First-principles data

According to TM, Ag2RuBr6 (space group #148) has a computed band gap of 0.0 eV.
According to rSCAN, SnSi7 (space group P-4m2) (+2.4% biaxial strain in the (001) plane) has a strain energy Es of 12.11 meV atom⁻¹ and an average in-plane normal stress (+ tensile, − compressive) of 3.653 GPa.
At the PBEsol level, RbKMgH4 (space group #107) (under an applied pressure of 5 GPa) shows a lowest optical-branch frequency at the BZ center (negative for an imaginary mode) of 108.8 1/cm, a mean high-frequency relative permittivity of 3.488, an orientationally averaged refractive index in the long-wavelength limit of 1.868 and a double refraction (ne − no) of -0.028.
At the LC-ωPBE level, Cd3HgS3Te (space group #160) shows a computed minimum direct band gap of 5.889 eV, a polycrystalline shear modulus in the Voigt-Reuss-Hill approximation of 18.98 GPa, a VRH Young's modulus of 51.85 GPa, a second-order elastic constant C11 of 95.21 GPa, a second-order elastic constant C12 of 51.94 GPa and a second-order elastic constant C13 of 46.14 GPa.
At the PET-MAD-S 1.6+D3(BJ) (machine-learned potential) level, CuAu-ordered CuAlSe2 (space group #115) (under uniaxial strain of +0.8% in the [110] direction) shows a lowest optical-branch frequency at the BZ center (negative for an imaginary mode) of 70.10 1/cm.
According to rSCAN, AuGaTe2 (space group #122) (remark: doubtful: it includes the strain energy of another functional's geometry) has a formation energy from the elements of -0.3 eV/atom.
At the HSE06+D3 level, H4GeNCl3 (space group #146) (under an applied pressure of 2 GPa) shows a lowest optical-branch frequency at the BZ center (negative for an imaginary mode) of 62.68 1/cm.
At the LDA level, CGe12Si3 (space group #156) shows a volume of 20 Å³ per atom.
At the HSE06 level, BeCdSi2As4 (space group I-4) (-1.5% uniaxial strain along [001]) shows a lowest optical-branch frequency at the BZ center (negative for an imaginary mode) of 78.68 1/cm.
At the HSE06 level, Be3ZnSeTe3 (space group Pm) (+2% biaxial strain in the (100) plane, other dimensions held) shows a lowest optical-branch frequency at the BZ center (negative for an imaginary mode) of 59.60 1/cm.
According to r2SCAN, WRh2Cu (space group #47) has a volume of 14 Å³ per atom.
According to PBEsol on HSE06 bands+SOC, Be3ZnSe4 (space group #215) has a direction-averaged μe at 300 K of 191.3 cm²/Vs, an electron mobility μn (avg. in strained plane, T = 300 K) of 191.3 cm²/Vs, a μe,⊥(300 K) along the strain-plane normal of 191.3 cm²/Vs, a directionally averaged hole mobility at 300 K of 113.3 cm²/Vs, a hole mobility at 300 K averaged over directions in the strained plane of 113.3 cm²/Vs and a hole mobility perpendicular to the strained plane at 300 K of 113.3 cm²/Vs.